First-principles data

RhGa2 (P4/mmm) | optB88-vdW | volume: 18.0 Å3/atom